otherwise H-saturated Si(001)(2×1) containing SB steps without rebonding, reaction GeCl2(g) → GeCl2* (addition to dangling bonds; the Ge atom bridges the two sites) at two neighbouring atoms of a step's edge (bare Si and bare Si), 4.73 nm² simulation cell / r²SCAN+rVV10 / zero-point correction to the reaction energy (from the separated reactants to the product) 0.05 eV